First-principles data

PET-OMat-S (machine-learned potential) run on orthorhombic V2Sr3BaO8 (space group Amm2, orthorhombic) finished: K0 = 108 GPa
DFT-r2SCAN run on Pb3SSe2 (space group P-1), neutral Pb vacancy (site 1 of 4), 24-atom cell finished: mean outward NN displacement Δr around the defect = 0.124 Å, displacement d_max of the most displaced host atom = 0.212 Å
DFT-PBEsol run on monoclinic ZrSi2 (space group C2/c, monoclinic), substitutional Na on the Zr site, 1/10 substitution finished: substitutional energy = 3.7 eV
DFT (LDA) run on monoclinic CuFrCl3 (space group C2/c, monoclinic) finished: largest local magnetic moment (spin contribution) = 0.479 μ_B
mBEEF run on Nb6Mo5Pt (space group C2/m), neutral Nb-on-Mo antisite (site 3 of 3), 24-atom cell finished: D(E) averaged from about 0.4 eV below to about 0.4 eV above EF = 0.598 states/eV per atom
DFT-r2SCAN run on monoclinic Zn6TeSe5 (space group C2, monoclinic) finished: average distance d_avg from Te to the 4 nearest atoms = 2.634 Å, average distance d_avg from Se to the 4 nearest atoms = 2.509 Å
PET-OMAD-S (machine-learned potential) run on tetragonal Pd3MoHf4(110) slab (space group P4/mmm, tetragonal), slab thickness = 4.6 Å finished: specific surface energy = 1.7 J m⁻²
DFT-PBEsol run on LaAgIn5 (space group P4/mmm), neutral La-on-Ag antisite, 28-atom cell, from the pure elements finished: E_f = 2.0 eV
DFT-PBEsol run on Sn3TiS2Se6, substitutional Te on the S site (next to 2 Sn and 1 Ti) in a sheet, Te doping level: 12.5% finished: D(E) averaged from about 0.4 eV below to about 0.4 eV above EF = 0.215 states/eV per atom
rSCAN run on RuFeCoGa (space group F-43m) finished: enthalpy of formation = -0.2 eV/atom
DFT-r2SCAN run on monoclinic PbSnSr4S6 (space group C2, monoclinic) finished: calculated bandgap = 2.5 eV
DFT-PBEsol run on rhombohedral Cu3Pt2Co2 (space group R3m, rhombohedral), substitutional Ni on the Pt site (next to 3 Co, 3 Cu and 6 Pt), Ni doping level: 25% finished: D(E) averaged from about 0.4 eV below to about 0.4 eV above EF = 0.893 states/eV per atom, spin polarization near the Fermi level = -57.54 %, total spin magnetic moment of the cell = 7.337 μ_B, largest local magnetic moment (spin contribution) = 1.741 μ_B